Computed values

* LaAg8Zn4 (No. 12), neutral Ag interstitial, vs. pure elements, 26 atoms/cell: DFT-PBEsol formation energy E_f 1.98 eV
* Cs2BaSn2S4 (No. 12), (010) slab, 4.1 Å thin film: HISS calculated bandgap 2.09 eV
* GaAl2As2Sb (Imm2): PET-OMat-S (machine-learned potential) bulk modulus B0 58 GPa
* Be2SnPbSb4 (I-4): WC (remark: doubtful: it includes the strain energy of another functional's geometry) formation enthalpy 0.08 eV atom⁻¹
* SrZn2As2 (No. 139), (100) slab, 8.0 Å thin film: DFT-PBEsol surface energy per unit area 0.81 J/m2
* palladium (Pd), W substitutional, 1/27 substitution: DFT-PBEsol ΔE_sub -1.48 eV
* Ti2SiAsTe2, neutral vacant Si site in a sheet, 24-atom host supercell: DFT-r2SCAN workfunction 4.68 eV
* MgPdF4, (010) thin film, film thickness ca. 13 Å, Miller indices {110} in the underlying tetragonal lattice, Br substitution at the outermost F positions: SG4 workfunction 6.52 eV